First-principles data

Compound & Space group & Case & Functional & Remark & Result \\
\hline
Ti$_{4}$TaW$_{3}$C$_{4}$ & Cm & +3% biaxial strain in the (001) plane & r²SCAN & - & d$_{max}$ from C to its first coordination shell 2.184 Å; strain perpendicular to the (001) plane -2.799 % \\
Ta$_{2}$TiVC$_{4}$ & P2/m & +1% biaxial strain in the (001) plane & GGA-PBEsol & - & d$_{max}$ from C to its first coordination shell 2.210 Å; strain perpendicular to the (001) plane -0.618 % \\
Hf2CN & C2/m & -1% uniaxial strain along [100] & GGA-PBEsol & - & d$_{max}$ from C to its first coordination shell 2.297 Å; mean strain normal to the load axis 0.234 % \\
CSi$_{7}$ & Cm & -0.75% biaxial strain in the (001) plane & GGA-PBEsol & - & d$_{max}$ from C to its first coordination shell 2.070 Å; strain perpendicular to the (001) plane 0.532 % \\
GeSiCSn & Pmm2 & at 5 GPa & GGA-PBEsol & - & d$_{max}$ from C to its first coordination shell 1.858 Å; dilatation ΔV/V -4.967 % \\
Hf$_{2}$ZrC$_{3}$ & Cmcm & -2.4% biaxial strain in the (001) plane & GGA-PBE & doubtful & d$_{max}$ from C to its first coordination shell 2.360 Å \\
carbon & Fmmm & - & rVV10 & - & d$_{max}$ from C to its first coordination shell 1.426 Å \\
ordered Ta$_{0.2}$Nb$_{0.8}$C & C2/m & +1.5% uniaxial strain along [010] & GGA-PBEsol & - & d$_{max}$ from C to its first coordination shell 2.241 Å; mean strain normal to the load axis -0.369 % \\
Si8C7Ge & Pm & +0.75% uniaxial strain along [001] & GGA-PBE & - & d$_{max}$ from C to its first coordination shell 2.002 Å; mean strain normal to the load axis -0.146 % \\
Ti4CN3 & Cmmm & +0.8% biaxial strain in the (010) plane & GGA-PBEsol & - & d$_{max}$ from C to its first coordination shell 2.121 Å; strain perpendicular to the (010) plane -0.317 % \\
Si$_{4}$CGe$_{3}$ & Amm2 & +0.5% uniaxial strain along [010] & GGA-PBEsol & - & d$_{max}$ from C to its first coordination shell 2.118 Å; mean strain normal to the load axis -0.140 % \\
Si$_{2}$CGe & Pmn2$_{1}$ & +1.5% biaxial strain in the (001) plane & GGA-PBEsol & - & d$_{max}$ from C to its first coordination shell 1.998 Å; strain perpendicular to the (001) plane -1.266 % \\
PbSiC$_{2}$ & Pmm2 & - & rev-vdW-DF2 & - & d$_{max}$ from C to its first coordination shell 1.509 Å \\
Ta6NbC7 & Immm & -1% biaxial strain in the (001) plane & r²SCAN & - & d$_{max}$ from C to its first coordination shell 2.244 Å; strain perpendicular to the (001) plane 0.593 % \\
ordered Ta$_{0.6}$Nb$_{0.4}$C & C2/m & +2.4% biaxial strain in the (001) plane & GGA-PBE & - & d$_{max}$ from C to its first coordination shell 2.310 Å; strain perpendicular to the (001) plane -1.225 % \\
Ge8SiC & Imm2 & - & GGA-PBE & - & d$_{max}$ from C to its first coordination shell 2.206 Å \\